Calculated properties

According to r2SCAN, an In atom (with a share of the trapped electrons; neighbours O at 2.16, 2.20, 2.28 and 2.30 Å; nearest metal Zn at 2.80 Å; 1.94 Å from the defect) at an O vacancy (charge 0; the missing O was bonded to 2 In and 2 Zn; nearest metals Zn at 1.5 Å, In at 1.9 Å, In at 2.0 Å, Zn at 2.9 Å and Zn at 3.5 Å) in amorphous mixed oxide of indium, gallium and zinc in the atomic proportions 5:1:3 (remark: not checked against measurements; a learned potential made the glass; the structure isn't a minimum in HSE06; with the core hole its sign may differ) has an initial-state contribution to the In 1s binding energy shift from the average over In atoms in the defect-free film of 0.46 eV and a ΔE$_{B}$(In 1s, initial state) with respect to the same site in the defect-free cell of 0.22 eV.
At the r2SCAN level, chlorine atom replacing aluminum at the Σ3 [1-10](112) symmetric tilt grain boundary in IrAl of CsCl type (substituting for Al 1.3 Å from the boundary plane, one solute atom per 0.88 nm²) (remark: not checked against measurements) shows an energy of the segregated solute minus that of the solute on a substitutional site in bulk IrAl of -1.12 eV.
At the HSE06-D3(BJ) level, the band of the bend of OH bonded to Si (the higher in wavenumber of 2 such; one mode per cell) at the reacting site after the step O-HfBr3* + NH3 → O-HfBr2(NH2)* + HBr (earlier: HfBr4 binds at O-H and loses Br as HBr) on OH-terminated α-cristobalite SiO$_{2}$(101) with 4.9 single Si-OH groups per nm² (1.6 nm² cell) (remark: not checked against measurements; the product may have lower forms) shows an IR intensity per cell with the field normal to the surface of 21 km/mol.
At the HSE06 on r2SCAN geometries level, the nearest metal to an H on metal at an O vacancy holding one H (charge -1; with two electrons trapped on metals) in amorphous mixed oxide of indium, gallium and zinc in the atomic proportions 3:1:1 (remark: such values missed their lab check; a learned potential made the glass; most sites may ionize in a larger cell; some sites aren't minima in HSE06; some sites include a lasting rearrangement of the glass; most sites are probably less stable than at charge +1) shows an absolute ⁶⁷Zn C_Q (mean of 14 sites where that metal is Zn) of 18.8 MHz, a minimum absolute nuclear quadrupole coupling constant C_Q of zinc-67 among 14 sites where that atom is zinc of 6.0 MHz, a ⁶⁷Zn C_Q magnitude (max of 14 Zn sites) of 27.7 MHz, a 1σ spread in the magnitude of C_Q(⁶⁷Zn) across 14 Zn sites of 6.2 MHz, a site-averaged ⁶⁷Zn quadrupolar coupling magnitude abs(C_Q) over 9 sites bonded to 3 O and 1 H of 17.9 MHz and a site-averaged ⁶⁷Zn quadrupolar coupling magnitude abs(C_Q) over 4 sites bonded to 4 O and 1 H of 23.8 MHz.
At the HSE06 on r2SCAN geometries level, an O atom (bonded to 3 In and 1 Zn; 3.83 Å from the defect) at interstitial H (charge +1; as a hydroxyl; nearest metals In at 2.5 Å, In at 2.6 Å, In at 2.7 Å, In at 2.8 Å and In at 3.2 Å) in amorphous In-Zn oxide (In:Zn = 5:1) (remark: such values missed their lab check; a learned potential made the glass) shows a C_Q(¹⁷O) of 2.99 MHz.
At the ωB97X-D3(BJ) level, the pre-reaction complex of the gas-phase ligand exchange ReF$_{6}$ + Al(C$_{2}$H$_{5}$)$_{3}$ → Re(C$_{2}$H$_{5}$)F$_{5}$ + Al(C$_{2}$H$_{5}$)$_{2}$F (doublet) shows an entropy relative to the separated reactants at 298 K and 1 bar of -150.5 J/(mol K), a Hirshfeld partial charge summed over the first reactant's atoms of 0.22 e and a total spin population on the atoms of the first reactant of 1.00.
At the level of a mean-field microkinetic model on rev-vdW-DF2 (worse than guessing on published processes), the Ni(CH$_{2}$CHCH$_{2}$)$_{2}$/SiH$_{3}$N(CH$_{3}$)$_{2}$ thermal ALD process for Ni$_{2}$Si on Ni-terminated δ-Ni$_{2}$Si(100) (indexed with b < a < c) (doses: 10 Pa for 2 s then 100 Pa for 10 s, with 5 s purges) (remark: this model missed its lab check; growth from the precursor alone may be false; the precursor already loosens a ligand as it lands; the model has no sink for the precursor's carbon, so any that stays limits growth; saturation is unsure, as dense layers rebuild the surface; unlimited, CVD-like growth from an endless supply of gas, off the film's composition, with solid C favoured) shows a net Ni loading per cycle at T = 300 °C of 510 atoms/nm² and a net Si loading per cycle at T = 300 °C of 1000 atoms/nm².
At the r2SCAN level, an O atom (bonded to 2 In and 2 Zn; 2.66 Å from the defect) at an O vacancy holding one H (charge -1; as H on metal; the missing O was bonded to 2 In and 2 Zn; nearest metals Zn at 1.8 Å, Zn at 1.9 Å, In at 2.4 Å, In at 3.1 Å and Zn at 3.5 Å) in amorphous mixed oxide of indium, gallium and zinc in the atomic proportions 2:1:3 (remark: such values missed their lab check; a learned potential made the glass; the structure isn't a minimum in HSE06; it may ionize in a larger cell; metals trap two of the electrons, and in HSE06 such forms are almost never as stable as charge +1) shows a C_Q(¹⁷O) of -1.64 MHz and a η$_{Q}$ of 0.57.
At the HSE06 level, interstitial O near the interface of amorphous HfO2 on amorphous Al2O3 (4.9 Å into the amorphous Al2O3 from interface 1, bonded to 2 Al + 1 O at charge 0, bonded to 3 Al at charge -2) (remark: one site in one model; the defect moves or rebonds away from this site; its depth differs with its charge; this method missed its lab check) shows an A$_{iso}$(17O) of the atom with the highest spin population, q = -1 of -58.2 MHz.
According to PBE0-D3(BJ) on r2SCAN+rVV10 geometries, the reaction Ta-N + H2 → Ta-H + H-N of one molecule with one Ta-N bond in Ta$_{3}$N$_{5}$ in the amorphous state (at one 2.01 Å bond picked as typical, with the attacked Ta bonded to 6 N, and the leaving N to 4 Ta at angles of 87°, 94° and 152° to the bond) (remark: not checked against measurements; a learned potential made the glass; the search is unsure in glasses with a metal) has a pre-reaction complex (PRC) formation energy from the free gas molecule and the empty glass host of 0.21 eV.
At the r2SCAN+rVV10 level, the band of the antisymmetric Hf-O stretch of O bonded to three Hf and Mo (mixed with the Hf-O stretch of O bonded to Hf and Mo; Mo-O stretch of O bonded to three Hf and Mo; one mode per cell) at the reacting site before the step O-MoO2Cl* + H2O → O-MoO2(OH)* + HCl (earlier: MoO2Cl2 binds at O-H and loses Cl as HCl) on OH-covered monoclinic HfO$_{2}$(-111) (2.3 terminal OH nm⁻², 2.3 bridging OH nm⁻²) (1.3 nm² cell) shows an average bond length for the stretching mode of 2.172 Å and a Cartesian force constant of the bonded pair projected onto the bond axis of 3.6 eV/Å².
At the r2SCAN on rescaled PBEsol geometries level, cleavage along a (0001) plane decorated with B interstitials in Co (space group P6$_{3}$/mmc) (4.78 B per nm² or 1 per 4 primitive cells of the plane, neutral cell, cut between atomic planes 1.98 Å apart) (remark: not checked against measurements) shows a W$_{sep}$(with B) − W$_{sep}$(pure) per B atom for rigid cleavage of 0.20 eV, an ideal cleavage strength (rigid separation, estimated at the opening where the PBEsol stress peaks) of 33.7 GPa and a relative change in cohesive strength vs. the pure crystal (estimated at the separation where the PBEsol traction peaks) of -3.0 %.
At the r2SCAN level, an O atom (bonded to 2 In and 2 Zn; 3.74 Å from the defect) at an O vacancy with one H 2.5 Å away (charge -1; as H on metal; the missing O was bonded to 2 In, 1 Ga and 1 Zn; the metals nearest to the vacant site are In at 1.6 Å, Ga at 1.7 Å, Zn at 2.3 Å, In at 2.6 Å and In at 3.5 Å) in amorphous mixed oxide of indium, gallium and zinc in the atomic proportions 2:3:1 (remark: not checked against measurements; a learned potential made the glass; metals trap two of the electrons, and in HSE06 such forms are almost never as stable as charge +1; without the cell's charged background, about 0.2 eV higher per unit of positive charge; with the core hole its sign may differ) shows an initial-state contribution to the O 1s binding energy shift from the average over O atoms in the defect-free film of 0.17 eV and a ΔE$_{B}$(O 1s, initial state) with respect to the same site in the defect-free cell of -0.16 eV.
At the DLPNO-CCSD(T)/CBS//B3LYP-D4 plus ωB97M-V/SMD solvation level, the SiH$_{2}$(OH)-SiH$_{3}$ silicon model cluster with its Si-Si bond oxidized by H$_{2}$O$_{2}$ + F⁻ in aqueous solution (3 further explicit waters, etchant at 1 mol/L, its parts already together, multistep oxidation) (remark: this method missed its lab check) shows a Gibbs free energy of the reactant complex relative to the separated reactants at 25 °C of 13.4 kJ mol⁻¹, a free energy of intermediate 1 (adduct) at 25 °C with respect to the separated reactants of 43.2 kJ mol⁻¹, a TS2 free energy vs. free reactants (2 H transfers, 25 °C) of 58.4 kJ mol⁻¹, a relative Gibbs energy of the adduct INT2 (25 °C, separated reactants as zero) of 41.7 kJ mol⁻¹, a ΔG$_{TS3}$ (relative to separated reactants, Si-O formation, Si-Si cleavage, O-O cleavage, H transfer, T = 25 °C) of 55.4 kJ mol⁻¹ and a Gibbs free energy of the product complex relative to the separated reactants at 25 °C of -529.8 kJ mol⁻¹.
At the HSE06 (partly with r2SCAN force constants) + T-matrix and Boltzmann transport level, the Zr vacancy in monoclinic ZrO$_{2}$ (charge -4, no free-carrier scattering, 1e20 defects/cm³) (remark: the same calculation in r2SCAN missed its lab check on dopants that give free carriers; the defect's scattering is probably a little low; the change in the bonds probably reaches beyond the atoms calculated; the host's anharmonic force constants fit less well than usual; a lower structure may have been missed; this charge state may not be the stable one) shows an average phonon-defect scattering rate at 1.5 THz of 17 ns⁻¹ and an average phonon-defect scattering rate at 2 THz of 63 ns⁻¹.
According to LAK with a full core hole on r2SCAN geometries, an O atom (neighbours Ga at 1.86 Å (which has 5 O), Ga at 1.86 Å (5 O), Ga at 2.05 Å (6 O)) in amorphous mixed oxide of indium, gallium and zinc in the atomic proportions 1:3:2 (defect-free, quenched sample 5, 1 eV broadening, energy scale calibrated to ZnO's measured peak) (remark: not checked against measurements; a learned potential made the glass) has an O K-edge XAS peak cross-section (1st of 2 peaks) of 0.89 Mb and a σ$_{abs}$ at O K-edge peak 2 of 2 of 0.92 Mb.
At the HSE06 level, a defect pair of F incorporated on the O sublattice and Be incorporated on the Ga sublattice (F$_{O}$–Be$_{Ga}$) in beta-Ga$_{2}$O$_{3}$ (charge +1, spin 1/2, on the Ga site with 4 O at a mean 1.84 Å and the O site with 3 Ga at a mean 1.91 Å, about C1 symmetry, nucleus: Be with 3 O at 1.59 to 1.74 Å and 1 F at 1.71 Å, part of the defect, 1.74 Å from the atom with the most spin) shows a ⁹Be hyperfine tensor principal value of least absolute size of 0.22 MHz, a principal hyperfine value of Be-9, middle in magnitude of 3.62 MHz and a principal ⁹Be hyperfine coupling largest in magnitude of 4.04 MHz.
At the rev-vdW-DF2 level, Rh(EtCp) adsorbed on Rh(100) shows a shortest bond from adsorbate Rh to surface Rh of 2.58 Å, a length of the longest C-C bond within the adsorbed species of 1.52 Å and a r$_{max}$(Rh–C), adsorbate-internal bonds of 2.23 Å.
At the optB88-vdW//rev-vdW-DF2 level, the ALD surface step NH$_{3}$* + F* → NH$_{2}$* + HF* on Ru(0001) with 11.8 nm⁻² of preadsorbed F (1.02 nm² cell) (remark: the same calculation in rev-vdW-DF2 missed its lab check on clean surfaces' barriers; it binds differently on the clean surface) shows a change in apparent activation energy relative to the clean surface, both measured from the gas phase of 0.72 eV.
According to transition-state theory on r2SCAN+rVV10, the reaction PH2C(CH3)3(g) → PHC(CH3)3* + H* (dissociative adsorption) at two atoms of one trimer (bare As and bare As) on clean GaAs (111)B substrate with the (2×2) surface structure (1.66 nm² cell) (remark: this method missed its lab check on barriers) has a log10 k$_{ads}$→TS (k in s⁻¹) at 400 °C of -3.4, a log10 k$_{ads}$→TS (k in s⁻¹) at 550 °C of -0.4 and a log10 k$_{ads}$→TS (k in s⁻¹) at 700 °C of 1.7.
At the optB88-vdW//rev-vdW-DF2 level, the reaction SiH3CH2CHCH2* → SiH2CH2CHCH2* + H* on Ni/Si-terminated NiSi(010) (axes b < a < c) (remark: not checked against measurements) shows an energy change of the surface reaction, each species adsorbed on its own of -0.37 eV.
According to rev-vdW-DF2, SiHI$_{2}$ on Br-covered, Si-terminated TiSi$_{2}$(111) (C54 phase, Br coverage 8.8 nm⁻²) (1.36 nm² cell) (remark: this method missed its lab check on clean surfaces; the surface itself rearranges; the layer rearranges into a lower form than its reference; an adsorbed state may be short-lived; the layer has a lower arrangement that the search missed; the search may have missed a lower arrangement of the layer; may include a further rebuilding of the surface; the layer is metastable) has a formation energy E$_{f}$ with respect to gaseous HI, SiH$_{4}$ and H$_{2}$ of -0.55 eV and a coverage-induced change in adsorption energy from the clean surface (positive if weaker) of 1.93 eV.
At the r2SCAN+rVV10 level, a surface Mo atom (bonded to H and 10 Mo; level with the adsorbate-free surface's top heavy atom) beside intact adsorbed Ta(NtBu)(NEt2)3 on clean Mo(110) (coverage 0.65 per nm²) shows a Mo-H bond distance of 2.08 Å, a smallest bonded Mo–Mo distance of 2.65 Å and a Mo-Mo bond length (max) of 3.16 Å.
At the G0W0@ωB97X-D3(BJ)//ωB97X-D3(BJ) level, gaseous IrCp(CNMe) (name: (cyclopentadienyl)(methyl isocyanide)iridium) (remark: not checked against measurements; a ground state's spin is unsure) shows a binding energy of occupied level 1 counted down from the HOMO, degenerate levels counted once of 6.3 eV, a binding energy of occupied level 2 counted down from the HOMO, degenerate levels counted once of 6.4 eV, a binding energy of occupied level 3 counted down from the HOMO, degenerate levels counted once of 7.1 eV, a binding energy of occupied level 4 counted down from the HOMO, degenerate levels counted once of 7.7 eV, a binding energy of occupied level 5 counted down from the HOMO, degenerate levels counted once of 7.9 eV and a binding energy of occupied level 6 counted down from the HOMO, degenerate levels counted once of 8.3 eV.
At the r2SCAN level, a defect pair of an In-site vacancy and Si incorporated on the Ga sublattice (V$_{In}$–Si$_{Ga}$) in CuAu-type InGaAs$_{2}$ (In and Ga in alternate (001) planes (the real alloy is mostly random), charge 0, C1 symmetry, atom: the defect's Si, with 4 As as neighbours) (remark: a nearby empty level may soften the modes too much) shows a single-atom spring constant k$_{max}$ along the stiffest direction with all other atoms clamped of 10.9 eV/Å², a second-largest eigenvalue of the single-atom Hessian (all other atoms frozen) of 10.1 eV/Å² and a self-force constant along the softest principal axis with the rest of the lattice frozen of 9.63 eV/Å².
At the rev-vdW-DF2//r2SCAN+rVV10 level, the etch step F2(g) → F (on 1 S) + F (on 1 Zn) (F2 breaking its F-F bond) on bare ZnS(110) (zinc-blende phase) (1.22 nm² cell) (remark: not checked against measurements) shows an E(product) − E(separated reactants) of -3.28 eV.
At the B3LYP-D4/C-PCM level, the first intermediate in the aqueous cleavage of the Si-O bond of Si(OSiH3)2(O⁻)-OSiH3 (a cluster model of SiO2 in an alkali) by HF with H3O⁺ (3 further explicit waters, etchant at 1 mol/L, its parts already together, associative path; at this point: adduct) shows a Si–O distance to the leaving group of 1.764 Å, a Si–F bond distance (new bond) of 1.755 Å and a new bond–leaving group bond angle of 179 degrees.
According to r2SCAN+rVV10, Mn adatom on a free-standing 1H-MoSe$_{2}$ monolayer with two neighbouring V_Se2 column vacancies, top and bottom Se missing in each (at the transition state for passing through) (remark: the path didn't fully converge) has a distortion energy of the sheet of 1.09 eV.
At the RPBE on r2SCAN geometries level, Au incorporated on the Si sublattice (Au$_{Si}$) in Pd2 Si1 (space group P-62m) (the lowest of the inequivalent sites) (remark: not checked against measurements) shows a solution energy of Au relative to bulk Au and bulk Si of 1.71 eV.
According to r2SCAN+rVV10, a C atom (bonded to 2 H, C and Zn; C-C 1.53 Å, C-Zn 1.99 Å) of intact adsorbed ZnEt2 on bare β-Si$_{3}$N$_{4}$ (10-10) surface (coverage 0.76 per nm²) (remark: at best metastable, as a reacted form is lower) has a shortest C–H bond length of 1.09 Å, a largest bonded C–H distance of 1.10 Å and a Δz above the uppermost heavy atom of the adsorbate-free surface of 2.9 Å.
According to RPBE//rev-vdW-DF2, the surface reaction CCHCH$_{2}$CHCCHCH$_{2}$CO(ads) + O(ads) → CCHCH$_{2}$CHCCHCHCO(ads) + OH(ads) on Pt(111) (remark: not checked against measurements) has an energy change of the surface reaction, each species adsorbed on its own of -0.14 eV.
At the r2SCAN on HSE06 geometries level, a defect pair of a Ga-site vacancy and Mn incorporated on the Ga sublattice (V$_{Ga}$–Mn$_{Ga}$) in hexagonal GaN (charge +2, spin 5/2, about Cs symmetry, nucleus: Ga with 4 N at 1.92 to 2.00 Å, 3.17 Å from the atom with the most spin, mean of 2 alike) (remark: a state with opposed spins is lower; the ground state is unsure; the isotropic part lacks core polarization; in a test radical the isotropic part was over 25% off the all-electron value) shows an isotropic hf interaction constant a of ⁶⁹Ga of 14.2 MHz and an anisotropic part (A∥ − a$_{iso}$)/2 of the ⁶⁹Ga hyperfine interaction of 0.93 MHz.